Calculated properties

triclinic Ag<sub>4</sub>Sn<sub>2</sub>S<sub>2</sub>TeSe<sub>3</sub> [#1] was studied in HSE06 (remark: doubtful: it includes the strain energy of another functional's geometry), where its excess enthalpy over a mechanical mixture of Cmc21 Ag<sub>2</sub>SnSSe<sub>2</sub> and Cmc21 Ag<sub>2</sub>SnSTe<sub>2</sub> equals 2.135 meV per atom.